Simulation summary

| compound | symmetry | theory | result |
|---|---|---|---|
| Ti3O3N2 | Cmc21 | r2SCAN meta-GGA | average net Bader charge per Ti atom 2.22 e; average net Bader charge per O atom -1.25 e; average net Bader charge per N atom -1.46 e |
| tetradymite-type Bi2Te2Se | - | r²SCAN+rVV10 | E(VB) − E(VB−1) 0.81 eV |
| V3O5F3 | Cc | r²SCAN+U shifted to the HSE06 gap | static index of refraction (electronic only) 2.28; electronic contribution to the dielectric constant 5.21; RI at 589 nm 2.54; long-wavelength refractive-index anisotropy 0.225; birefringence (λ = 589 nm) 0.310; energy at which direct absorption first reaches 1 per micrometre 2.23 eV |
| tetragonal BeCdSi2As4 | I-4, no. 82 | r2SCAN meta-GGA | number of 4d electrons per cadmium atom in filled states 10; VBM-referenced center of mass of the occupied Cd 4d partial DOS -8.41 eV; number of 3p electrons per silicon atom in filled states 2.4; number of 4s electrons per arsenic atom in filled states 1.5; VBM-referenced center of mass of the occupied As 4s partial DOS -11.08 eV; number of 4p electrons per arsenic atom in filled states 3.8 |
| orthorhombic Ba2Pd3 | Cmce, no. 64 | r2SCAN meta-GGA | formation energy -0.63 eV/atom |
| orthorhombic CaAs2 | Cmcm, no. 63 | r2SCAN meta-GGA | imaginary part of the dielectric constant due to interband transitions at 0.5 eV 27; imaginary part of the dielectric constant due to interband transitions at 0.75 eV 24; imaginary part of the dielectric constant due to interband transitions at 1 eV 18; imaginary part of the dielectric constant due to interband transitions at 1.25 eV 13; imaginary part of the dielectric constant due to interband transitions at 1.5 eV 13; imaginary part of the dielectric constant due to interband transitions at 2 eV 7.2 |
| orthorhombic HfCoSi2 | Immm, no. 71 | r2SCAN meta-GGA | imaginary part of the dielectric constant due to interband transitions at 3 eV 15; imaginary part of the dielectric constant due to interband transitions at 5 eV 12 |
| cubic BaCu3As3 | Pm-3n, no. 223 | r2SCAN meta-GGA | elastic stiffness constant C11 87.9 GPa; elastic stiffness constant C12 67.5 GPa; elastic stiffness constant C44 21.8 GPa |
| tetragonal Rb4ScSbCl12 | P4/mmm, no. 123 | r²SCAN+rVV10 | m* of holes parallel to the (001) plane 1.1 mₑ |
| La2SiO4I2 | P-1 | r²SCAN+rVV10 | electron effective mass at 2° from the a axis 5.8 mₑ; electron effective mass along a direction 12° from [001] 18 mₑ; conduction-band effective mass 6° off the ac-plane normal 31 mₑ |
| tetragonal Nb5P4 | I4/m, no. 87 | r2SCAN meta-GGA | number of 4d electrons per niobium atom in filled states 4.3; normalized first moment of the occupied Nb 4d projected density of states about EF -2.53 eV; number of 3p electrons per phosphorus atom in filled states 3.5; normalized first moment of the occupied P 3p projected density of states about EF -3.46 eV |
| monoclinic IrAsS4 | C2/m, no. 12 | r²SCAN+rVV10 | incompressibility 49 GPa |
| monoclinic RbCr5S8 | C2/m, no. 12 | r²SCAN shifted to the HSE06 gap | refractive index at 589 nm in a direction 17° from the a axis 3.28; refractive index at 589 nm at 32° to the c axis 3.32; refractive index nb at 589 nm 3.42 |
| cubic perovskite CsHgCl3 | - | r²SCAN+rVV10 | interband transition threshold 2.66 eV; absorptance averaged over the solar spectrum in the opaque limit 86 %; visible light transmission (VLT) through a 10 nm film 87 %; mean imaginary part of the interband dielectric function from 800 to 2500 nm 0.07 |
| monoclinic CaRu(PO4)2 | C2/m, no. 12 | r2SCAN meta-GGA | ∂Eg/∂p -7.5 meV/GPa; calculated dE_g/d ln V 0.55 eV; calculated logarithmic volume derivative of the minimum direct bandgap -0.30 eV; volume scaling exponent of the magnetic moment 0.03; bulk modulus (K) 73.6 GPa |
| monoclinic Na2ZrSi4O11 | C2/c, no. 15 | r2SCAN meta-GGA | average net Bader charge per Na atom 0.90 e; average net Bader charge per Zr atom 2.80 e; average net Bader charge per Si atom 3.34 e; average net Bader charge per O atom -1.63 e |